Compound	Case	Theory	Remark	Energy relative to AbbA BaaB stacking [meV per unit cell]	Interlayer spacing between the facing atomic planes [Å]	Electrostatic potential step (vacuum above minus below) [mV]
bilayer of GaSe-type GaInS2 (S-In-Ga-S from the bottom) on GaSe with its upper layer shifted 5/12 of the cell's long diagonal from AbbA AccA stacking	sites lettered from the bottom, anions in capitals, strained to a common lattice, AbbA BaaB is at 1/3	r2SCAN+rVV10	not checked against measurements	8.10	3.266	330.2